According to r²SCAN, Eu2Os3B5 [#5] (remark: metallic, and in good metals electrons carry most of the heat) has a ratio of bulk to shear moduli (K/G) of 2.25, a longitudinal elastic wave velocity (v_l) of 4.92 km s⁻¹, a speed of sound (transverse waves) of 2.60 km s⁻¹, a mean sound velocity v_m of 2.91 km s⁻¹, a Debye characteristic temperature of 357 K and a minimum lattice thermal conductivity of 0.96 W/mK.
At the r²SCAN level, MgRh2Ga [Fm-3m] shows a Rh-4d N(E_F) per eV per Rh atom of 0.38, a Ga-4s N(E_F) per eV per Ga atom of 0.040 and a Ga-4p N(E_F) per eV per Ga atom of 0.18.